We ran r²SCAN+rVV10 on Cu2YSb2O4S2 [I4/mmm] and found that its permittivity at 633 nm (ε1) is 7.7 and its permittivity at 633 nm (ε2) is 2.6. When LaMg2Cu2Ge2 [R-3m] is calculated with r²SCAN, the permittivity at 633 nm (ε1) is 3.9 and the permittivity at 633 nm (ε2) is 16. We ran r²SCAN on YRh5Sb2 [Immm] and found that its permittivity at 633 nm (ε1) is -4.4 and its permittivity at 633 nm (ε2) is 28. We ran r²SCAN+rVV10 on ordered La2BiSb0.5P0.5 [P2/m] and found that its permittivity at 633 nm (ε1) is 8.0 and its permittivity at 633 nm (ε2) is 7.7.